Computed values

BaPdPtIn2 (space group I4mm) was studied in PBEsol with the coupling to phonons, where its Sommerfeld coefficient γ equals 9.27 mJ/(mol K²).
Sr2C6P (space group P-3m1, trigonal) was studied in PBEsol with the coupling to phonons, where its Sommerfeld coefficient γ equals 5.17 mJ/(mol K²).
anti-rutile dititanium nitride was studied in PBEsol with the coupling to phonons, where its Sommerfeld coefficient γ equals 4.33 mJ/(mol K²).
Within PBEsol with the coupling to phonons, YMgPd2As2 (space group P63/mmc) is found to have a Sommerfeld coefficient γ of 5.59 mJ/(mol K²).
Ga2SrBa (space group Amm2, orthorhombic) was studied in PBEsol with the coupling to phonons, where its Sommerfeld coefficient γ equals 27.05 mJ/(mol K²).
Within PBEsol with the coupling to phonons, Pb2Hf (space group P6222, hexagonal) is found to have a Sommerfeld coefficient γ of 4.85 mJ/(mol K²).
BiRuTh (space group F-43m, cubic) was studied in PBEsol with the coupling to phonons, where its Sommerfeld coefficient γ equals 50.86 mJ/(mol K²).
Within PBEsol with the coupling to phonons, ReHf2Li (space group Fm-3m, cubic) is found to have a Sommerfeld coefficient γ of 10.91 mJ/(mol K²).
RhYSi2 (space group Cmcm, orthorhombic) was studied in PBEsol with the coupling to phonons, where its Sommerfeld coefficient γ equals 7.01 mJ/(mol K²).
Within PBEsol with the coupling to phonons, Ir3CeCaLi (space group R3m, rhombohedral) is found to have a Sommerfeld coefficient γ of 17.81 mJ/(mol K²).
Within PBEsol with the coupling to phonons, PdNa2H4 (space group I4/mmm, tetragonal) is found to have a Sommerfeld coefficient γ of 2.42 mJ/(mol K²).
Within PBEsol with the coupling to phonons, PdNiAc2 (space group Amm2, orthorhombic) is found to have a Sommerfeld coefficient γ of 9.22 mJ/(mol K²).
In2Pb4Sn (space group R-3m) was studied in PBEsol with the coupling to phonons, where its Sommerfeld coefficient γ equals 19.49 mJ/(mol K²).
Within PBEsol with the coupling to phonons, ZrRh6Si4 (space group P-6m2) is found to have a Sommerfeld coefficient γ of 11.23 mJ/(mol K²).
Within PBEsol with the coupling to phonons, SnGa8Cs3 (space group I-4m2, tetragonal) is found to have a Sommerfeld coefficient γ of 21.30 mJ/(mol K²).
AlCaSi (space group I41md, tetragonal) was studied in PBEsol with the coupling to phonons, where its Sommerfeld coefficient γ equals 5.92 mJ/(mol K²).
Ra2Pt (space group R-3m) was studied in PBEsol with the coupling to phonons, where its Sommerfeld coefficient γ equals 2.97 mJ/(mol K²).
AcIr3Al2 (space group P6/mmm) was studied in PBEsol with the coupling to phonons, where its Sommerfeld coefficient γ equals 16.33 mJ/(mol K²).
Within PBEsol with the coupling to phonons, L12 InLa3 is found to have a Sommerfeld coefficient γ of 42.83 mJ/(mol K²).
Within PBEsol with the coupling to phonons, HfSb (space group P213, cubic) is found to have a Sommerfeld coefficient γ of 2.45 mJ/(mol K²).
Li2PdSi (space group F-43m) was studied in PBEsol with the coupling to phonons, where its Sommerfeld coefficient γ equals 4.53 mJ/(mol K²).
Within PBEsol with the coupling to phonons, Cu3Ta2Ti2 (space group P6/mmm, hexagonal) is found to have a Sommerfeld coefficient γ of 27.46 mJ/(mol K²).
Ti2Hf (space group P6/mmm, hexagonal) was studied in PBEsol with the coupling to phonons, where its Sommerfeld coefficient γ equals 9.84 mJ/(mol K²).
Within PBEsol with the coupling to phonons, HgPdRa (space group P-62m, hexagonal) is found to have a Sommerfeld coefficient γ of 4.71 mJ/(mol K²).